Calculated properties

## 3R-niobium(IV) sulfide
optB88-vdW results
formation energy: -1.31 eV per atom
experiment: NbS2 (phase not stated): formation enthalpy -356 kJ/mol (298.15 K)